r2SCAN meta-GGA run on Nb (Im-3m), +1.5% uniaxial strain along [001], other dimensions held finished: ⟨d_NN⟩ = 2.874 Å, min. Nb–1NN distance = 2.874 Å, d_max from Nb to its first coordination shell = 2.874 Å
HSE06 hybrid DFT run on Sc3Cu2Zn (P4/mmm, #123), uniaxial [110] strain of +0.5% finished: calculated band gap E_g = 0.00 eV
r2SCAN+rVV10 run on MnNiIrPt (Pmmm, #47), at the lattice parameters of VNiIrPt finished: average DOS within approximately ±0.2 eV of the Fermi level = 0.876 states/eV per atom, average Fermi velocity = 3.413 10⁵ m/s, spin polarization near the Fermi level = 37.32 %, largest local spin magnetic moment μ_spin = 3.563 μB
r2SCAN meta-GGA run on In4GaAs5 (I-4, #82) (remark: doubtful: the gap is so narrow that the bands may be inverted) finished: direction-averaged hole mass m_h (harmonic mean) = 0.042 m_e